First-principles data

interfacial Mg in the Ir(111)/SiO$_{2}$(0001) coincidence interface (crystalline SiO$_{2}$, α-quartz structure, O-terminated), one solute atom per 0.83 nm², matched at 13:4 surface cells, rotated by 13.9°, SiO2 strained by -0.4% and -0.4% by DFT-r2SCAN (remark: not checked against measurements; an idealized interface, with no sites tried inside the SiO2; the partner has distorted; a lower, rearranged form isn't counted; the fracture surfaces are metastable; the bare oxygen-rich face may have a lower form) => fracture-surface segregation energy of a solute in Ir, from a bulk substitutional site to the Ir fracture surface, negative if bound -0.85 eV
Ag at the coincidence interface of Ir(111) with Si-terminated 3C-SiC(111), one solute atom per 0.77 nm², matched at 4:3 surface cells, rotated by 30°, SiC strained by 1.9% and 1.9% by DFT-r2SCAN (remark: not checked against measurements; an idealized interface, with no sites tried inside the SiC; the conductor would break within itself first) => fracture-surface segregation energy of a solute in Ir, from a bulk substitutional site to the Ir fracture surface, negative if bound -1.28 eV